Computed values

We ran PBEsol on LaCuIn (P-62m) and found that its bulk elastic modulus is 69 GPa.

We ran HSE06+D3(BJ) on As3Se2SCl3 (R3) and found that its bulk elastic modulus is 34 GPa.

When AuCu3-type YbPd3 is calculated with r2SCAN, the bulk elastic modulus is 128 GPa.

When Rb2IBrF2 (Cmcm) is calculated with SevenNet-l3i5 (machine-learned potential), the bulk elastic modulus is 18 GPa.